First-principles data

3C-SiC (F-43m), Al on Si's site next to B on C's site, 3C polytype, charge -1, spin 1/2, about C3v symmetry, nucleus: C with 4 Si at 1.87 to 1.91 Å, 2.98 Å from the atom with the most spin, mean of 3 alike by hybrid DFT (HSE06) => carbon-13 contact hyperfine coupling 18.3 MHz, axial component b of the carbon-13 hyperfine tensor (A∥ = a + 2b) 4.70 MHz, integrated spin magnetization in the atom's Voronoi volume 0.044 electrons, s-projected spin magnetization within the atom's PAW sphere 0.003 electrons, net p-electron spin within the atom's projector augmented-wave sphere 0.025 electrons
C (carbon) (Fd-3m), chromium at a substitutional site (CrC), charge -1, spin 1/2, about D2d symmetry, nucleus: C with 4 C at 1.54 to 1.56 Å, 2.95 Å from the atom with the most spin, mean of 8 alike by PBEsol on HSE06 geometries => carbon-13 contact hyperfine coupling -1.92 MHz, axial component b of the carbon-13 hyperfine tensor (A∥ = a + 2b) 0.77 MHz, integrated spin magnetization in the atom's Voronoi volume -0.001 electrons
h-boron nitride, hydrogen-carbon pair (H_i–C_B), at the measured lattice, charge +1, spin 1/2, about C3v symmetry, nucleus: C with 1 H at 1.20 Å and 3 N at 1.43 Å, part of the defect, 1.2 Å from the atom with the most spin by PBEsol on HSE06 geometries (remark: this charge is never the stable one) => carbon-13 contact hyperfine coupling 3.65 MHz, axial component b of the carbon-13 hyperfine tensor (A∥ = a + 2b) 12.7 MHz, integrated spin magnetization in the atom's Voronoi volume 0.048 electrons